Simulation summary

compound, symmetry, case, method, remark, result
the gas-phase abstraction B(CH3)3 + CF3 → B(CH2)(CH3)2 + CHF3, -, -, r²SCAN-D4//ωB97X-D3(BJ), -, H(products) − H(reactants) at 298 K -34.4 kJ mol⁻¹
SiC, P6₃mc, "cleavage along the (101̄4) plane, 4H crystal split into Si- and C-terminated halves between atomic planes separated by 0.16 Å", PBEsol on rescaled r²SCAN geometries, not checked against measurements; may be of another magnetic state; may depend on the slab's thickness, "relaxed cleavage energy (sum over both faces, 1×1 cell) 6.58 J m⁻²; unrelaxed work of separation (both surfaces combined) 9.32 J m⁻²"